First-principles data

* ZrMo₂C (space group #65): PBEsol+DMFT theoretical band gap 0.00 eV
* CsAlF₄ (space group #123): DFT (PBEsol) theoretical band gap 7.11 eV
* BaCaPdGa (space group #160): TM theoretical band gap 0.00 eV
* Pb₂Ge₃C (space group #8), at 4 GPa: DFT-LDA theoretical band gap 0.00 eV
* SrPd₃Au₂ (space group #65): HSE06 hybrid DFT theoretical band gap 0.00 eV
* InGa5Bi6 (space group P3m1), -1% biaxial strain in the (0001) plane: LAK theoretical band gap 0.00 eV
* CaP (space group #12): HSE06 hybrid DFT theoretical band gap 0.00 eV
* CdSnSiO5 (space group C2/c), -2.4% uniaxial strain along [001], other dimensions held: HSE06 hybrid DFT theoretical band gap 4.34 eV
* BaCaIr2Ge6 (space group Amm2): HSE06 hybrid DFT theoretical band gap 0.00 eV
* BCl₃ (space group #176): rVV10 theoretical band gap 4.35 eV
* LaPt₄Al₃ (space group #166), +1.5% biaxial strain in the (11-20) plane: r2SCAN+SOC theoretical band gap 0.00 eV
* RhPdCuAl (space group F-43m): LDA (VWN) theoretical band gap 0.00 eV
* TiCrN2 (space group C2/m): HSE06 hybrid DFT (remark: doubtful) theoretical band gap 0.00 eV
* LaTaAs (space group #129): HSEsol theoretical band gap 0.00 eV
* γ-CuI (space group F-43m): HSE06 hybrid DFT theoretical band gap 2.60 eV; vs experiment: band gap 2.95 eV (sphalerite, 298 K, direct)
* KYSSe (space group #160): r2SCAN meta-GGA theoretical band gap 2.46 eV
* Au2CdGeTe4 (space group I-4): PBEsol+D3(BJ) theoretical band gap 0.00 eV
* VNbMoP3 (space group R3), -0.8% biaxial strain in the (0001) plane: HSE06 hybrid DFT theoretical band gap 0.00 eV
* ordered Sc₀.₅Ga₀.₅N (space group #166): DFT (PBEsol) theoretical band gap 0.75 eV
* KLiO (space group #64), +0.75% shear strain between [100] and [010]: HSE06 hybrid DFT theoretical band gap 4.12 eV
* K₂AsBr₅ (space group #5), on the lattice of K2SbBr5: rMS-RPBEl theoretical band gap 2.76 eV
* SrZrN₂ (space group #166): WC theoretical band gap 0.23 eV
* ZrTi₂Mo (space group #123): HSE06 hybrid DFT theoretical band gap 0.00 eV
* Ba₆Bi₃IBr₂ (space group #12), on the lattice of Sr6Bi3IBr2: ωB97X theoretical band gap 4.63 eV